Calculated properties

* Mo2Cr3Fe [R-3m], P = 4 GPa: LDA N(E) within ~0.2 eV of E_F 1.392 states/eV per atom
* corundum V2O3 [R-3c], -2% biaxial strain in the (10-10) plane: PBEsol+SOC magnetic moment 0.43 μB per atom